LDA run on Bi₂SSe₂ (space group R3̄m, #166) finished: formation energy = -0.46 eV per atom
PBEsol run on CaZn5Te6 (space group P-31m) finished: formation energy = -0.34 eV per atom
LDA run on SrPdNi (space group Imma) (remark: doubtful: it includes the strain energy of another functional's geometry) finished: formation energy = -0.33 eV per atom
PBEsol run on Rh-Ni compound Rh₂Ni (space group Immm, #71) finished: formation energy = 0.03 eV per atom
optB86b-vdW run on In3Al3P5Bi (space group Cm) (remark: doubtful: it includes the strain energy of another functional's geometry) finished: formation energy = -0.27 eV per atom
rVV10 run on indium gallium aluminum nitride (In₂GaAl₂N₅) (space group R3m, #160) (remark: doubtful: it includes the strain energy of another functional's geometry) finished: formation energy = -0.58 eV per atom
r2SCAN+SOC run on barium indium bismuth antimonide (Ba₂In₆BiSb) (space group Amm2, #38) (remark: doubtful: it includes the strain energy of another functional's geometry) finished: formation energy = -0.45 eV per atom
r2SCAN+D3(BJ)-ATM run on Sr₄PBiO (space group I4mm, #107) finished: formation energy = -1.78 eV per atom
r2SCAN run on MgZnGa4O8 (space group F-43m) finished: formation energy = -2.23 eV per atom
MACE-MPA-0 (machine-learned potential) run on Hf-Ti-Pt compound Hf₂TiPt₉ (space group P3̄m1, #164) finished: formation energy = -1.01 eV per atom
r2SCAN run on iron germanium sulfide (Fe₂GeS₄) (space group I4̄2m, #121) finished: formation energy = -0.50 eV per atom
HSE06 run on Li2AlH5 (space group P4/mmm) finished: formation energy = -0.12 eV per atom